DFT results

Task: estimate the ωB97M-V/SMD//B3LYP-D4 result for the second transition state in the aqueous cleavage of the Si-H bond of Si(OSiH3)(SiH3)(OH)-H (a cluster model of silicon with oxygen) by HF2⁻ (3 further explicit waters, etchant at 1 mol/L, associative path; at this point: Si-H breaks and H transfer).
Answer: Si-H WBO (bond to leaving group) 0.40, intrinsic atomic orbital partial charge on the central silicon atom 1.43 e and IAO partial charge of the leaving hydrogen atom -0.34 e

Task: estimate the optB88-vdW//r2SCAN+rVV10 result for a full inhibitor layer of iodoethane (bound by EtI → C2H4* + I* + ½ H2) on Ru (0001), bare (1.57 nm² cell, 2.5 molecules per nm²) (remark: r2SCAN+rVV10 missed its lab check on layers' densities and losses; the first product reacted further).
Answer: mean per-molecule reaction energy (ΔE) -2.60 eV and ΔE for re-adding the most weakly bound molecule to the layer -2.60 eV

Task: estimate the harmonic transition-state theory on r2SCAN+rVV10//rev-vdW-DF2 result for cyclo[CH(SiCl2)CHCHCHCH](ads) → Cp(ads) + SiCl2(ads) on the Si-terminated (111) surface of C54-TiSi2 (remark: the same calculation in rev-vdW-DF2 missed its lab check on barriers; the surface itself rearranges).
Answer: log₁₀(k_−1/s⁻¹), reverse step, per site with θ = 1 for each reacting adsorbate, T = 300 °C 8.3

Task: estimate the r2SCAN+rVV10 result for COS adsorbed on hydroxylated monoclinic HfO2(-111), with 2.3 terminal OH and 2.3 bridging OH per nm² (coverage 0.76 per nm², intact) (remark: not checked against measurements; at best metastable, as a reacted form is lower in r2SCAN+rVV10).
Answer: adsorption energy (negative if bound) -0.77 eV

Q: What does HISS give for the B_Ga–V_Ga pair in wurtzite GaN (net spin 2 μB at charge +1 and 3 μB at charge 0) (remark: the same atoms are lower as another defect; may be a broken-symmetry spin state; the spin is unsure)?
A: The mass-weighted lattice relaxation ΔQ between the +1 and 0 charge states is 1.92 amu^½ Å and the peak atomic displacement for the +1/0 charge-state pair is 0.17 Å.

Task: estimate the transition-state theory on rev-vdW-DF2//r2SCAN+rVV10 (no better than guessing on published processes) result for the initial uptake of MoCl5 after the inhibitor 3-hexyne (100 Pa; a layer with a one-molecule gap in each cell wherever it stays) on clean Mo(110) compared with amorphous HfO2 with an OH density of 6.7 nm⁻² (precursor at 10 Pa) (remark: this method missed its lab check on sticking probabilities; first steps on ideal surfaces, not a film's selectivity; one patch of a glass that a learned potential made; this approach missed its lab check on selectivity; uptake on HfO2 may be too high; uptake on Mo(110) may be too high).
Answer: log10 of the Mo(110)/HfO2 uptake rate ratio at 250 °C 0.0, log10 of the Mo(110)/HfO2 uptake rate ratio at 400 °C 0.0 and log10 of the Mo(110)/HfO2 uptake rate ratio at 550 °C 0.0

Q: What does transition-state theory on r2SCAN+rVV10 give for the reaction In-O + H2O → In-OH + H-O of one molecule with one In-O bond in In2O3 in non-crystalline form (at one 2.23 Å bond picked as typical, with the attacked In bonded to 6 O, and the leaving O to 4 In at angles of 101°, 103° and 114° to the bond) (remark: not checked against measurements; a learned potential made the glass; other bonds change too; includes the molecule's move from another atom, where it may react more easily; rough, as the saddle's unstable mode wasn't resolved; no tunnelling or back reaction)?
A: The log10 of the pre-exponential factor in s⁻¹ at 25 °C, including the zero-point contribution is 12.8, the log10 of the pre-exponential factor in s⁻¹ at 400 °C, including the zero-point contribution is 12.7 and the log10 of the pre-exponential factor in s⁻¹ at 900 °C, including the zero-point contribution is 12.6.

Task: estimate the TASK on r2SCAN geometries result for ZnO (P63mc) with Hf on 1.39% of the Zn sites (5.9×10²⁰ cm⁻³) (periodic array of neutral dopants, at the undoped r2SCAN lattice, no spin-orbit coupling) (remark: not checked against measurements).
Answer: free-electron-to-donor ratio n/ND 2

Task: estimate the harmonic transition-state theory on r2SCAN+rVV10//rev-vdW-DF2 result for SiF4(ads) → SiF3(ads) + F(ads) on the Mo(111) surface (remark: the same calculation in rev-vdW-DF2 missed its lab check on barriers; DFT didn't follow the whole path).
Answer: base-10 logarithm of the forward reaction rate constant in s⁻¹ at 200 °C 11.7, base-10 logarithm of the forward reaction rate constant in s⁻¹ at 300 °C 11.8, base-10 logarithm of the forward reaction rate constant in s⁻¹ at 400 °C 11.9, log₁₀(k_−1/s⁻¹), reverse step, per site with θ = 1 for each reacting adsorbate, T = 300 °C -2.7 and log10 γ at 300 °C, γ = reaction probability per gas-surface collision 0.0

Task: estimate the PBEsol ΔSCF on r2SCAN+rVV10 geometries result for a surface O atom (bonded to H and In, and to Al of the adsorbate; donating an H bond to O; 2.0 Å below the adsorbate-free surface's top heavy atom) beside the adsorbed product of the step O-H* + O-AlMe2* → (O)2AlMe* + CH4 (earlier: AlMe3 monomer binds at O-H and loses Me as CH4) on amorphous InGaZnO4 with 6.9 OH per nm² (coverage 0.86 per nm²) (remark: its lab check passed, but had no case like this; one small patch, and a learned potential made the glass; the surface is metastable, as it has a lower form; the product may have lower forms).
Answer: O 1s XPS peak position on a binding-energy scale zeroed at the adsorbate-free surface's vacuum level and calibrated with one measured line 536.15 eV and ΔBE(O 1s) vs. the substrate peak 1.51 eV

Task: estimate the ωB97M-V//r2SCAN+rVV10 result for the reaction Hf-O-H* + Sn(NMe2)4 → Hf-O-Sn(NMe2)3* + HNMe2 (next cycle's ligand exchange; following O-H* + HfCl4 → O-HfCl3* + HCl and then O-HfCl3* + H2O → O-HfCl2(OH)* + HCl and then O-HfCl2(OH)* + H2O → O-HfCl(OH)2* + HCl and then O-HfCl(OH)2* + H2O → O-Hf(OH)3* + HCl; the grafted Hf is bonded to one O and one OH of the surface) on α-cristobalite SiO2(101) with single silanols (one OH per surface Si) at 4.9 per nm² (1.63 nm² cell) (remark: r2SCAN+rVV10 missed its lab check on barriers).
Answer: activation energy from the adsorbed state 0.15 eV, saddle-point energy relative to the separated reactants -1.42 eV, barrier for the back reaction of the adsorbed products 0.92 eV and energetic span of the reaction path, desorption included (largest rise from any state to a later one) 1.25 eV

Q: What does r2SCAN+rVV10 give for HfCl4 adsorbed on a full inhibitor layer of acetic acid (bound by AcOH → C2H3O2* + ½ H2; 7.4 per nm²), less one molecule per cell, on W (110), bare (1.48 nm² cell) (remark: a better pose may have been missed)?
A: The minimum interatomic distance between Hf of the adsorbed molecule and C of the inhibitor layer is 3.82 Å, the height of the precursor Hf atom above the topmost heavy atom of the undisturbed layer is 3.8 Å and the Bader net charge of the adsorbate is -0.11 e.

Task: estimate the rev-vdW-DF2//r2SCAN+rVV10 result for tetrakis(tert-butoxo)hafnium adsorbed on a full inhibitor layer of acetylacetone (enol) (bound by Hacac + NH2* → C5H7O2* + NH3; 3.4 per nm²), less one molecule per cell, on amorphous Si3N4 with 4.3 NH2 and 4.3 NH per nm² (1.16 nm² cell) (remark: not checked against measurements; crowded by its periodic images; one patch of a glass that a learned potential made; the slab has a lower form).
Answer: molecular adsorption energy (negative if bound) -1.20 eV

Task: estimate the r2SCAN+rVV10 result for the reaction Ru(dmbd)(CO)3 → Ru(CO)3* + dmbd* (Ru(dmbd)(CO)3 = tricarbonyl(2,3-dimethylbutadiene)ruthenium) at a full inhibitor layer of 3-hexyne (bound by hexyne → C6H9* + ½ H2; 2.7 per nm²), less one molecule per cell, on Cu (111), bare (1.48 nm² cell) (remark: an unconfirmed saddle; the inhibitors move aside, over an unknown barrier).
Answer: qB(reacting Cu, TS) from Bader charge analysis -0.01 e and qB(reacting Ru, TS) from Bader charge analysis 0.74 e

Q: What does r2SCAN+rVV10 on rev-vdW-DF2 geometries give for one Cs atom on free-standing monolayer 1H-TaS2 with one Ta vacancy (remark: this method missed its lab check; noisy, as this method makes the sheet falsely magnetic)?
A: The binding strength at the deepest site, measured from the isolated atom (positive if bound) is 3.97 eV, the saddle-point energy for passing through, measured from the free-atom limit is 1.16 eV, the most favorable site energy, adatom on the perfect sheet as reference is -0.26 eV and the energy relative to an adatom on the pristine sheet at the transition state for passing through is 4.88 eV.

Task: estimate the ωB97M-V/SMD//B3LYP-D4 result for the aqueous cleavage of the Si-C bond of Si(OH)3-CH2OH (a cluster model of a low-k film, as made or after a plasma) by HF (3 further explicit waters, etchant at 1 mol/L, associative path) (remark: this method missed its lab check).
Answer: relative Gibbs energy of the pre-reactive complex (25 °C, separated reactants as zero) 22.0 kJ/mol, first transition-state Gibbs energy referenced to infinitely separated reactants (silicon–fluorine bond formation and 3 hydrogen transfers, 25 °C) 60.3 kJ/mol, ΔG(separated reactants → intermediate adduct) at 25 °C 18.2 kJ/mol, G(TS2) − ΣG(isolated reactants) for Si–C breaking with 4 H transfers at 25 °C 152.7 kJ/mol and ΔG(separated reactants → product complex) at 25 °C -115.8 kJ/mol

Q: What does HSE06 on r2SCAN geometries give for an O atom (bonded to 2 Ga and 1 Zn; to 2 Ga and 2 Zn without the defect; 2.39 Å from the defect) at interstitial H (charge -1; as a hydroxyl; nearest metals Ga at 2.4 Å, Zn at 2.4 Å, Zn at 2.7 Å, Zn at 3.1 Å and Zn at 3.2 Å) in a-GaZnO (Ga:Zn = 1:1) (remark: such values missed their lab check; a learned potential made the glass; metals trap two of the electrons, and in HSE06 such forms are almost never as stable as charge +1; includes a lasting rearrangement of the glass)?
A: The ¹⁷O C_Q is -4.15 MHz.

Q: What does ωB97X-D3(BJ) give for gaseous Nb(SiH2Br)Br4?
A: The total dipole moment is 1.88 D.

Task: estimate the DFT (r2SCAN) result for the F_O–V_O pair in argutite (GeO2) (charge +1).
Answer: mean Bader charge per atom for 2 Ge atoms lying 1.4 Å from the defect center 1.98 e, mean Bader charge per atom for 3 O atoms lying 2.4 Å from the defect center -1.27 e, net atomic charge from Bader analysis for one Ge atom 3.2 Å from the center of the defect 2.61 e, net atomic charge from Bader analysis for one Ge atom 3.4 Å from the center of the defect 2.48 e, mean Bader charge per atom for 4 O atoms lying 3.6 Å from the defect center -1.29 e and mean Bader charge per atom for 4 O atoms lying 3.7 Å from the defect center -1.28 e

Task: estimate the DFT (r2SCAN) result for an O atom (bonded to 1 In and 2 Ga; 2.92 Å from the defect) at an O vacancy (charge 0; the missing O was bonded to 1 Ga and 2 Zn; nearest metals Ga at 1.5 Å, Zn at 1.6 Å, Zn at 2.0 Å, Zn at 3.5 Å and Zn at 3.6 Å) in amorphous In-Ga-Zn oxide (In:Ga:Zn = 1:1:2) (remark: not checked against measurements; a learned potential made the glass; with the core hole its sign may differ).
Answer: initial-state ΔBE(O 1s) vs. the O mean in the defect-free film -0.14 eV and initial-state ΔBE(O 1s) vs. the same atom without the defect -0.15 eV

Task: estimate the RPBE//rev-vdW-DF2 result for the reaction MoOCl4(g) + 6 SiHCl3(g) + H2(g) → MoSi2(s) + 4 SiCl4(g) + 6 HCl(g) + H2O(g) (remark: this method missed its lab check, putting depositions too far uphill).
Answer: ΔEel for the reaction 1.13 eV, free energy change of the reaction at 200 °C, 1 bar of each gas -0.29 eV, free energy change of the reaction at 300 °C, 1 bar of each gas -0.60 eV and free energy change of the reaction at 400 °C, 1 bar of each gas -0.91 eV

Task: estimate the PBE0-D3(BJ)//ωB97X-D3(BJ) result for the gas-phase dissociative ionization e⁻ + ZrCpCl → ZrCp + Cl⁺ + 2 e⁻ (remark: not checked against measurements; a ground state's spin is unsure).
Answer: thermochemical threshold at 0 K 18.44 eV

Q: What does ωB97M-V//ωB97X-D3(BJ) give for gaseous AlMe2(NiPr2) (name: (diisopropylamido)dimethylaluminium) (remark: the ion is at best metastable)?
A: The Al 3p contribution to the orbital occupied by the extra electron at the optimized anion geometry is 46 %, the Al 3s contribution to the orbital occupied by the extra electron at the optimized anion geometry is 15 %, the H 1s contribution to the orbital occupied by the extra electron at the optimized anion geometry is 7 %, the N 2p contribution to the orbital occupied by the extra electron at the optimized anion geometry is 5 %, the C 2p contribution to the orbital occupied by the extra electron at the optimized anion geometry is 5 % and the C 2s contribution to the orbital occupied by the extra electron at the optimized anion geometry is 4 %.

Q: What does r2SCAN-D4//ωB97X-D3(BJ) give for the gas-phase dissociative electron attachment e⁻ + i-C3F7I → CF3CFICF2⁻ (as loosely held pieces) + F (parent molecule: heptafluoro-2-iodopropane) (remark: not checked against measurements)?
A: The thermochemical threshold at 0 K is 1.63 eV.

Task: estimate the LAK on r2SCAN geometries result for an In atom (with a share of the trapped electrons; neighbours O at 2.12, 2.12, 2.17 and 2.21 Å; nearest metal Ga at 2.83 Å; 1.94 Å from the defect) at an O vacancy (charge 0; the missing O was bonded to 1 In, 2 Ga and 1 Zn; nearest metals Ga at 1.5 Å, In at 1.9 Å, Zn at 2.0 Å, Ga at 2.4 Å and In at 3.2 Å) in amorphous multicomponent oxide with In, Ga and Zn cations in a mole ratio of 2:1:3 (remark: such values missed their lab check, which had only other elements; a learned potential made the glass).
Answer: ¹¹⁵In NMR quadrupolar coupling parameter C_Q 187 MHz and EFG asymmetry parameter η 0.41

Task: estimate the B3LYP-D4/C-PCM with 12 explicit outer waters result for [SnF3(OH)3]2- (solvent: water) (octahedral, singlet).
Answer: av. Sn–F bond distance 2.065 Å, mean Sn–OH bond distance 2.039 Å, nHB donated to outer-shell waters 3 and number of HOH···solute hydrogen bonds from the outer waters 8

Q: What does hybrid DFT (HSE06) give for near-interfacial H_i defect in an a-HfO2/a-InGa3Zn2O8 stack (3.8 Å into the amorphous HfO2 from interface 2, bonded to 1 O at charge +1, bonded to 3 Hf at charge -1) (remark: one site in one model; a metastable level; includes a wider rearrangement of the stack; this method missed its lab check; includes rebonding)?
A: The vertical charge transition level above the VBM of amorphous InGa3Zn2O8 (charge -1 → 0) is 0.09 eV, the energy gained by relaxing the defect in charge state 0 from the geometry of charge state -1 is 1.82 eV and the 1D configuration coordinate offset ΔQ, charge states 0/-1 is 16.3 amu^½ Å.

Q: What does HSE06-D3(BJ)//r2SCAN+rVV10 give for the reaction CH3* + H* → CH4(g) (recombinative desorption) at neighbouring atoms of two dimers in one row (Si-CH3 and Ge-H) on otherwise clean Si(001)-(2×1) surface (2.36 nm² cell) (remark: not checked against measurements)?
A: The ΔE_rxn (separated products) is 1.23 eV, the energy change of reaction up to the adsorbed products is 1.01 eV and the desorption energy of the gas-phase product is 0.23 eV.

Task: estimate the CCSD(T)//ωB97X-D3(BJ) result for the appearance of O⁺ from gaseous ReO3Br under electron impact (co-products: ReO2Br + 2 e⁻) (remark: not checked against measurements; some of this molecule's thresholds have a large triples correction).
Answer: thermochemical threshold at 0 K 19.43 eV

Task: estimate the hybrid DFT (HSE06) result for beta-MoB (remark: not checked against measurements).
Answer: SF, summed over both spins 40.9 Å⁻², Fermi velocity averaged over the Fermi surface 8.00 ×10⁵ m/s and Fermi-level DOS per atom 0.362 states/(eV atom)

Q: What does PBEsol ΔSCF on HSE06 geometries give for an O atom (bonded to 2 Al at 1.73 to 1.83 Å with an angle of 131°; 4.6 Å from the defect's centre; 2.7 Å into the amorphous Al2O3 from the interface) at an As vacancy (charge +3; 1.9 Å into the In0.5Ga0.5As from the interface) in a stack of Al2O3/In0.5Ga0.5As(001) with the substrate ending in a cation plane (remark: atoms' shifts narrowly missed their lab check; one small model of the interface; the alloy is an ordered stand-in; includes a wider rearrangement of the stack; a bond of the stack has broken; not converged with the cell's size)?
A: The core-level shift (CLS) of O 1s from its mean binding energy inside the pristine (defect-free) amorphous Al2O3 is -0.79 eV and the O 1s ΔBE (initial-state part, ref. mean BE inside a-Al2O3 without the defect) is -0.28 eV.

Task: estimate the r2SCAN+rVV10//rev-vdW-DF2 result for surface-bound CH2CC on silicon-terminated CoSi2(111) (remark: the same calculation in rev-vdW-DF2 missed its lab check).
Answer: formation energy referenced to gas-phase CH4 and H2 4.68 eV